DFT results

Cd2Al2S2Se3 (P-3m1) (on the lattice of Mg2Al2S2Se3) was studied in LDA, where its lowest optical phonon at the zone centre (negative if imaginary) equals 38.29 cm⁻¹. Within BEEF-vdW, cubic TaMn4Ru (F-43m) is found to have a lowest optical phonon at the zone centre (negative if imaginary) of 110.7 cm⁻¹. ZnHgSe2 (Cm) was studied in Stillinger-Weber (force field), where its lowest optical phonon at the zone centre (negative if imaginary) equals 51.21 cm⁻¹. Measurements on SiC (4H, P63mc) find a thermal conductivity of 4.9 W/(cm K), or 490 W/(m K) (very high purity, lightly n-type). Measurements on SiC (4H, P63mc) at ambient pressure find a thermal conductivity of 471 W/(m K) (single crystal, in the basal plane, 300 K, semi-insulating) and a thermal conductivity of 324 W/(m K) (single crystal, along c, 300 K, semi-insulating). Within r2SCAN, 4H-SiC (P = 15 GPa) is found to have a lowest optical phonon at the zone centre (negative if imaginary) of 200.5 cm⁻¹, a mean lattice thermal conductivity at 300 K of 610.1 W/(m K), a lattice thermal conductivity across the c axis at 300 K of 651.6 W/(m K), a lattice thermal conductivity along the c axis at 300 K of 527.1 W/(m K) and a mean lattice thermal conductivity at 300 K with a single isotope of each element of 712.8 W/(m K). Within PBEsol, orthorhombic Ag7Cu (Fmmm) is found to have a lowest optical phonon at the zone centre (negative if imaginary) of 66.47 cm⁻¹. trigonal Hf2CN4 (P-3m1) was studied in PBEsol, where its lowest optical phonon at the zone centre (negative if imaginary) equals 113.8 cm⁻¹. Within PBEsol, Pd4Mg3Al (I4/mmm) is found to have a lowest optical phonon at the zone centre (negative if imaginary) of 104.5 cm⁻¹, a resistivity from phonons at 300 K (in the basal plane) of 6.222 μΩ cm, a resistivity from phonons at 300 K (along c) of 5.535 μΩ cm, an electron-phonon coupling constant λ of 0.276 and an electrons' mean free path at 300 K of 18.39 nm. Within r2SCAN, orthorhombic CsRb3Sr2Ca2As4 (Fmm2) (P = 1.5 GPa) is found to have a lowest optical phonon at the zone centre (negative if imaginary) of 36.14 cm⁻¹, a mean electronic relative permittivity of 5.320 and a long-wavelength refractive index (mean over directions) of 2.306. Within EAM (force field), Co2Ni3Ag (P4/mmm) (-1.5% biaxial strain in the (001) plane) is found to have a lowest optical phonon at the zone centre (negative if imaginary) of 70.66 cm⁻¹. Within PBEsol, stannite Cu2HgSiTe4 (I-42m) (+2% biaxial strain in the (110) plane) is found to have a lowest optical phonon at the zone centre (negative if imaginary) of 36.12 cm⁻¹. Within r2SCAN, rhombohedral KSmSe2 (R-3m) (P = 1.5 GPa) is found to have a lowest optical phonon at the zone centre (negative if imaginary) of 104.3 cm⁻¹. Sn5C4Ge (I-4) was studied in PET-MAD-S 1.6 (machine-learned potential), where its lowest optical phonon at the zone centre (negative if imaginary) equals 97.91 cm⁻¹, its mean lattice thermal conductivity at 300 K equals 33.05 W/(m K), its lattice thermal conductivity across the c axis at 300 K equals 33.64 W/(m K), its lattice thermal conductivity along the c axis at 300 K equals 31.86 W/(m K) and its mean lattice thermal conductivity at 300 K with a single isotope of each element equals 37.37 W/(m K). Within PBEsol, trigonal Si3C (P-3m1) (uniaxial [11-20] strain of +2%) is found to have a lowest optical phonon at the zone centre (negative if imaginary) of 89.73 cm⁻¹. monoclinic Cs2KAc3Te6 (C2/m) was studied in r²SCAN+D3(BJ), where its lowest optical phonon at the zone centre (negative if imaginary) equals 43.61 cm⁻¹, its mean electronic relative permittivity equals 5.101 and its long-wavelength refractive index (mean over directions) equals 2.259. orthorhombic Cs3Ta2NbO9 (Cmmm) was studied in PBEsol, where its lowest optical phonon at the zone centre (negative if imaginary) equals -327.7 cm⁻¹, its mean electronic relative permittivity equals 6.736 and its long-wavelength refractive index (mean over directions) equals 2.595. Within PBEsol, CGe3Si8 (P3m1) is found to have a lowest optical phonon at the zone centre (negative if imaginary) of 56.53 cm⁻¹. Within MACE-MPA-0 (machine-learned potential), monoclinic BaPtAs2 (P2/m) is found to have a lowest optical phonon at the zone centre (negative if imaginary) of 75.75 cm⁻¹. trigonal PbZnTe2 (P3m1) was studied in rVV10, where its lowest optical phonon at the zone centre (negative if imaginary) equals 16.41 cm⁻¹. ZrTi2O (Cmmm) was studied in r2SCAN, where its lowest optical phonon at the zone centre (negative if imaginary) equals 176.0 cm⁻¹. Within PBEsol, FeSi-type RuSi (P2_13) (uniaxial [001] strain of +3%) is found to have a lowest optical phonon at the zone centre (negative if imaginary) of 160.1 cm⁻¹. Within rVV10, hexagonal C6N6O3 (P6_3/m) (P = 4 GPa) is found to have a lowest optical phonon at the zone centre (negative if imaginary) of 84.97 cm⁻¹. Within PET-OMAD-S (machine-learned potential), cubic MgHf3N4 (Pm-3m) (+2.4% shear deformation between [001] and [110]) is found to have a lowest optical phonon at the zone centre (negative if imaginary) of 143.5 cm⁻¹. Within r2SCAN, trigonal CoNiW2As4 (P-3m1) (constrained to the CoNiW2P4 lattice) is found to have a lowest optical phonon at the zone centre (negative if imaginary) of 108.8 cm⁻¹. trigonal Ga5AlP3N3 (P3m1) was studied in r2SCAN, where its lowest optical phonon at the zone centre (negative if imaginary) equals 55.98 cm⁻¹. Within HSE06, L12 ZrRh3 (Pm-3m) is found to have a lowest optical phonon at the zone centre (negative if imaginary) of 163.4 cm⁻¹. Within SevenNet-0 (machine-learned potential), rhombohedral ZnCrO3 (R-3) is found to have a lowest optical phonon at the zone centre (negative if imaginary) of -84.22 cm⁻¹. Within PBEsol, Mo2GaC MAX phase (P6_3/mmc) ((0001)-plane biaxial strain: -1%) is found to have a lowest optical phonon at the zone centre (negative if imaginary) of 79.71 cm⁻¹. Within PBEsol, monoclinic Sr2GeO4 (P2_1/c) is found to have a lowest optical phonon at the zone centre (negative if imaginary) of 64.43 cm⁻¹, a mean electronic relative permittivity of 3.505 and a long-wavelength refractive index (mean over directions) of 1.872. Within PBEsol, orthorhombic CsIn2 (Imma) is found to have a lowest optical phonon at the zone centre (negative if imaginary) of 38.82 cm⁻¹. When GaN (P63mc) at ambient pressure is measured, the electronic permittivity is 5.3. When GaN (wurtzite, P63mc) at ambient pressure is measured, the refractive index is 2.6 (at 360 nm, near band-gap wavelength). Within r2SCAN, rhombohedral GaN (R3m) (P = 2.5 GPa) is found to have a lowest optical phonon at the zone centre (negative if imaginary) of 90.08 cm⁻¹, a mean electronic relative permittivity of 5.422, a long-wavelength refractive index (mean over directions) of 2.329 and a birefringence (extraordinary less ordinary index) of 0.015. Within MACE-MPA-0 (machine-learned potential), rhombohedral TiW2Nb3C3 (R3) is found to have a lowest optical phonon at the zone centre (negative if imaginary) of 108.5 cm⁻¹. Ba5Ta4O15 (P-3m1) (+1% biaxial strain in the (0001) plane) was studied in PBEsol, where its lowest optical phonon at the zone centre (negative if imaginary) equals 59.73 cm⁻¹, its mean electronic relative permittivity equals 4.836, its long-wavelength refractive index (mean over directions) equals 2.199 and its birefringence (extraordinary less ordinary index) equals -0.124.